{"compound": "B2PtRh3", "space_group": "Pm", "method": "DFT-r2SCAN", "mean Bader atomic volume of rhodium [Å3]": 14.6, "mean Bader atomic volume of platinum [Å3]": 16.9, "mean Bader atomic volume of boron [Å3]": 6.1}
{"compound": "Ca2Pt4Sn3Sb", "space_group": "P-4m2", "method": "DFT-r2SCAN", "DOS(E_F) [per eV per atom]": 0.41}
{"compound": "Ga7Mn5Sc", "space_group": "Imm2", "method": "DFT-r2SCAN", "distance between the nearest manganese and gallium atoms [Å]": 2.54, "smallest manganese–manganese separation d_min [Å]": 2.58, "distance between the nearest scandium and gallium atoms [Å]": 2.90}
{"compound": "Ge2Rh3", "space_group": "P-3m1", "method": "DFT-r2SCAN", "spectral reflectance R(λ) at 450 nm [%]": 49, "spectral reflectance R(λ) at 550 nm [%]": 45, "spectral reflectance R(λ) at 633 nm [%]": 49, "spectral reflectance R(λ) at 650 nm [%]": 50}